{"compound": "Sr2CoWO6", "space_group": "P21/c", "system": "(001) surface, ending in 2 O over CoW, from the bulk band edges", "method": "HSE06", "EA [eV]": 2.98}
{"compound": "Mg4Se3S", "space_group": "Pmn21", "system": "(100) surface, ending in Mg2Se2 over Mg2SeS, from the bulk band edges", "method": "r2SCAN+rVV10", "EA [eV]": 3.19}
{"compound": "Ir3Si7(211) slab", "space_group": "Im-3m", "system": "outermost layer 2 Si, subsurface Ir3Si3, from the bulk band edges", "method": "r²SCAN", "EA [eV]": 4.11}
{"compound": "MgHg4Te5", "space_group": "I-4m2", "system": "(001) surface, ending in half a plane of Hg over Te, Hg, Te and Mg, from the bulk band edges", "method": "r2SCAN+rVV10", "EA [eV]": 4.88}